With r2SCAN, we obtain for ErMn₂Si₂ [I4/mmm, tetragonal] an E_f of -0.54 eV atom⁻¹.
With HSE06, we obtain for In₂Si₂O₇ [C2/m, monoclinic] (uniaxial strain ∥ [001]: +2%, transverse dimensions constant) a lowest ω_opt(Γ) (< 0 if imaginary) of 108.5 cm-1.